compound & system & theory & remark & energy required to break the bond at T = 0 K [eV] \\
\hline
HNC + O channel of gas-phase HNCO dissociation & parent molecule: isocyanic acid & CCSD(T)//ωB97X-D3(BJ) & not checked against measurements & 5.65 \\